- Sc5Ag4In(110) (P4/mmm, no. 123), thickness t = 9.6 Å: r2SCAN+SOC work function 3.74 eV
- Au3Ag4(010) (Immm, no. 71), thickness t = 8.2 Å: r²SCAN work function 4.47 eV
- TaNb8 (I4/mmm), (100) surface, 19.6 Å film: r2SCAN+SOC work function 3.55 eV
- BaRhIrSn2(100) (P4/nmm, no. 129), thickness t = 4.6 Å: HSE work function 3.31 eV
- MoP2(100) (Cmc21, no. 36), thickness t = 4.7 Å: r²SCAN work function 4.35 eV
- RhPtPd4(001) (C2/m, no. 12), thickness t = 8.4 Å: r2SCAN+SOC work function 5.23 eV
- β-WB (Cmcm), (100) surface, 9.5 Å film: r²SCAN work function 4.76 eV
- Mg4Ga2N(110) (I41/amd, no. 141), thickness t = 4.5 Å: HSE (remark: doubtful) work function 3.78 eV
- TaW2Mo(110) (Fm-3m, no. 225), thickness t = 4.5 Å: HSE work function 4.57 eV
- BaAgZn2(11-20) (R3m, no. 160), thickness t = 9.0 Å: r²SCAN work function 2.99 eV
- ScAgGe(11-20) (P-6m2, no. 187), thickness t = 10.8 Å: vdW-DF-cx work function 4.00 eV
- V5Ir(100) (Cmmm, no. 65), thickness t = 6.4 Å: r²SCAN work function 4.89 eV
- Mg2LaAs2, (10-11) film, about 10 Å thick (on the ordered crystal's own axes), with Sb for the outermost As: HSE work function 4.65 eV
- Zr3As2 (Pnma), (001) surface, 10.1 Å film: TASK work function 3.55 eV
- NiSe (P63/m), (0001) surface, 5.6 Å film: GGA-PBEsol work function 5.03 eV
- TaSeTe (P3m1, no. 156), 2D sheet, 1L: HSE06+D3(BJ) (remark: doubtful) work function 4.73 eV
- Sc5C(11-20) (R-3m, no. 166), thickness t = 9.8 Å: r2SCAN+D3(BJ) work function 3.08 eV
- TaNb2Mo3(010) (Amm2, no. 38), thickness t = 6.4 Å: r2SCAN+SOC work function 3.75 eV
- VB(001) (Pnma, no. 62), thickness t = 8.5 Å: r2SCAN-L work function 4.26 eV
- UOSe(100) (P4/nmm, no. 129), thickness t = 3.8 Å: MS0 (remark: doubtful) work function 4.41 eV
- AuIn(001) (Cmcm, no. 63), thickness t = 10.7 Å: r²SCAN work function 4.40 eV
- Ti6Sn2O(111) (Fm-3m, no. 225), thickness t = 19.1 Å: GGA-PBEsol work function 4.34 eV
- Ca2Pd4InSn, slab cut parallel to the (10-10) plane, thickness ≈ 8 Å, Sr substituted for the outermost Ca: r²SCAN work function 3.11 eV
- MoAl4(001) (I4/m, no. 87), thickness t = 10.5 Å: TM work function 4.46 eV